Computed values

Task: estimate the PBEsol result for monoclinic Li1 Lu1 S1 Se1 (space group C2/m).
Answer: mean Li-site bond distance (CN = 5) 2.675 Å